Simulation summary

Crystal; Symmetry; Case; Method; Remark; Result
B₃P₂N; Cmcm; -; r2SCANh; -; theoretical E_gap 0.5 eV
Cd2Zn4STe5; Cm; -; PET-OMat-S (machine-learned potential); -; average volume per atom 30 Å3/atom
Ti₄C₂SSe; P-6m2; Cl(S), 1/4 substitution; SevenNet-0 (machine-learned potential); -; energy of substitution 0.5 eV
intermetallic Ni₆Cu₄Sn₃Bi; Cm; Sb(Sn) (8-fold site), 1/9 substitution; hybrid DFT (HSE06); -; energy of substitution -0.2 eV
hafnium silver germanide (HfAgGe₂); P4/nmm; (100) face, d_slab = 3.8 Å; rev-vdW-DF2; -; theoretical E_gap 0.0 eV
intermetallic MgHfPtPd; F-43m; (110) face, d_slab = 6.8 Å; HISS; -; theoretical E_gap 0.0 eV
strontium nickel germanide (SrNi₂Ge); R-3m; (11-20) face, d_slab = 4.1 Å; DFT (PBEsol); -; work function Φ 3.5 eV
BeCd2HgTe4; Pmm2; neutral Hg-on-Te antisite (next to 2 Cd and 2 Hg), 32-atom cell, from the pure elements; DFT (PBEsol); -; formation energy 1.5 eV
intermetallic Pd₃CuIn₂; P4/mmm; (110) face, d_slab = 9.2 Å; rev-vdW-DF2; -; electronic DOS in a window of about ±0.2 eV centered on the Fermi energy 0.449 states/eV per atom
intermetallic Mn₄Co₃; R-3; -; DFT (r2SCAN); -; "lattice parameter a 10.76 Å; unit cell dimension c 5.003 Å"
intermetallic CrCo₄; I4/m; -; PET-OMat-S (machine-learned potential); -; E_f 0.1 eV atom⁻¹
LaIrRhSnP; P4/nmm; (100) face, d_slab = 4.1 Å; vdW-DF2; doubtful: it includes the strain energy of another functional's geometry; E_surf 0.6 J m⁻²
intermetallic Sc₄ZrTi₃Co₈; Pm-3m; -; DFT (PBEsol); -; "mass density 6.615 g cm⁻³; mean nearest-neighbor separation 2.597 Å; lattice parameter a 6.059 Å; average distance from Ti to its 8 nearest neighbors 2.606 Å; average distance from Zr to its 8 nearest neighbors 2.677 Å"
lanthanum scandium phosphide (LaScP); I4/mmm; (100) face, d_slab = 6.3 Å; rev-vdW-DF2; -; work function Φ 3.2 eV
cobalt copper oxide (CoCuO₃); R-3; -; hybrid DFT (HSE06); doubtful: it includes the strain energy of another functional's geometry; E_f -0.6 eV atom⁻¹
gallium aluminum arsenide (Ga₂AlAs₃); P31m; -; DFT (r2SCAN); -; average volume per atom 23 Å3/atom